First-principles data

Formula  Space group  Case  Functional  DFT-LDA bandgap Eg [eV]
scandium monogermanide  Cmcm  compare: elements  LDA  0.00